Crystal	System	Method	Principal ¹⁷O hyperfine value (smallest in size) [MHz]	Principal ¹⁷O hyperfine value (middle in size) [MHz]	Principal ¹⁷O hyperfine value (largest in size) [MHz]	Core-polarization part of the isotropic ¹⁷O hyperfine coupling [MHz]
α-Al₂O₃	aluminum-site gold (Au_Al), charge -1, spin 1/2, about C1 symmetry, nucleus: O with 3 Al at 1.82 to 1.96 Å and 1 Au at 2.26 Å, 2.26 Å from the atom with the most spin	HSE06	-36.5	-36.6	-90.5	14.3
monoclinic HfO₂	complex of hafnium-site scandium and hafnium-site tungsten (Sc_Hf–W_Hf), charge 0, spin 1/2, about C1 symmetry, nucleus: O with 1 W at 2.13 Å and 3 Hf at 2.17 to 2.28 Å, 2.13 Å from the atom with the most spin	HSE06	3.83	5.53	-10.6	2.38